First-principles data

Calculations on W on the Sb site in stibnite antimony trisulfide (on the 4c site with 5 S neighbours at a mean 2.70 Å) with r²SCAN+rVV10 (remark: the spin is unsure) yield a W local moment for q = +1 (PAW sphere) of 1.50 μ_B, a W local moment for q = 0 (PAW sphere) of 2.19 μ_B and a W local moment for q = -2 (PAW sphere) of 2.13 μ_B.
Calculations on W on Zr's site in HfZrO4 (P-1) (an ordered alloy) with DFT-r2SCAN (remark: the spin is unsure; this charge state isn't settled) yield a W local moment for q = +1 (PAW sphere) of 0.85 μ_B, a W local moment for q = 0 (PAW sphere) of 1.65 μ_B and a W local moment for q = -3 (PAW sphere) of 0.76 μ_B.